DFT results

SiTa₇ (I4/mmm)
functional: r2SCAN
heat of formation: -0.05 eV atom⁻¹

Hf₂Se₆Ta (C2/m)
functional: LDA
remark: doubtful: it includes the strain energy of another functional's geometry
heat of formation: -1.11 eV atom⁻¹

Cd₂SSe (R-3m)
functional: PBEsol+D3
heat of formation: -0.63 eV atom⁻¹

MgNi₄Sn₃Y₂ (P-4m2)
functional: r2SCAN
heat of formation: -0.48 eV atom⁻¹

W4S2Se5Te (P3m1)
functional: rev-vdW-DF2
heat of formation: -0.56 eV atom⁻¹

Ga₂In (I4/mmm)
functional: LDA
remark: doubtful: it includes the strain energy of another functional's geometry
heat of formation: 0.06 eV atom⁻¹

Ag2Ge3 (P63/mmc)
functional: LDA
remark: doubtful: it includes the strain energy of another functional's geometry
heat of formation: 0.26 eV atom⁻¹

Lu4Co2NiZn (R-3m)
functional: mBEEF
remark: doubtful: it includes the strain energy of another functional's geometry
heat of formation: -0.30 eV atom⁻¹